Calculated properties

According to r2SCAN+rVV10//rev-vdW-DF2, CC(O)O adsorbed on Mo(110) (remark: the same calculation in rev-vdW-DF2 missed its lab check) has a ΔE<sub>f</sub> (vs. CH<sub>4</sub>(g), H<sub>2</sub>O(g), H<sub>2</sub>(g)) of 2.01 eV.
According to RPBE//rev-vdW-DF2, adsorbed CN on Ru(0001) with preadsorbed N at 5.9 atoms/nm² (slab cell with a surface area of 1.02 nm²) (remark: the same calculation in rev-vdW-DF2 missed its lab check on clean surfaces) has a ΔE<sub>f</sub> (vs. CH<sub>4</sub>(g), NH<sub>3</sub>(g), H<sub>2</sub>(g)) of 2.99 eV and an adsorption energy penalty vs. the clean surface (positive = weaker binding) of 0.69 eV.
At the r2SCAN level, low-density amorphous InGaZnO<sub>4</sub> (4.75 g/cm³) with one O atom replaced by N (oxygen position formerly bound to gallium (1.80 Å) and zinc (1.91, 2.10 Å), electron chemical potential at the CBM, atomic references ½N<sub>2</sub> and ½O<sub>2</sub>) (remark: a learned potential made the glass; not checked against measurements, and a related check on crystals missed; a single hole may be bound too weakly; one site in one model) shows an energy of formation for charge state 0 of 4.34 eV.
At the RPBE//rev-vdW-DF2 level, Al(CH<sub>3</sub>)F adsorbed on the Rh(211) surface (remark: the same calculation in rev-vdW-DF2 missed its lab check; some starts fell apart, so it may be short-lived) shows a formation energy referenced to solid Al and gas-phase CH<sub>4</sub>, HF and H<sub>2</sub> of -1.88 eV.